Simulation summary

## tetragonal Na$_8$IrPtO$_8$ [P4/m, no. 83]
DFT-r2SCAN results
remark: doubtful: it includes the strain energy of another functional's geometry
mixing energy relative to Na$_4$IrO$_4$ and Na$_4$PtO$_4$ in the I4/m structure: -9.087 meV/atom

## quartz-type GeO$_2$
r2SCAN+rVV10 results
calculated E$_{gap}$: 3.58 eV
experimental value: band gap = 6.6 eV (hexagonal, quartz type)

## NbMoO4, sheet
DFT-PBE results
remark: doubtful: it includes the strain energy of another functional's geometry
ΔE$_{mix}$ vs. isostructural 2D MoO$_2$ and 2D NbO$_2$: -2.652 meV/atom

## tetragonal LaCu$_2$Ge$_2$ [I4/mmm, no. 139], La$_\text{Cu}^{0}$, 25-atom simulation cell
DFT-PBE results
near-Fermi-level density of states (DOS, window half-width ≈ 0.4 eV): 0.322 states/eV per atom